HSE06//r2SCAN+rVV10 predicts that an isolated Rh adatom on clean β-Si3N4(0001) (remark: the same calculation in r2SCAN+rVV10 missed its lab check on barriers; the surface is metastable, as it has a lower form) has a hopping diffusion barrier in the easiest direction of 1.936 eV.
RPBE gives a single Ru adatom on Ir(111) (remark: the same calculation in r2SCAN+rVV10 missed its lab check on barriers; functionals disagree on its spin) a hopping diffusion barrier in the easiest direction of 0.278 eV.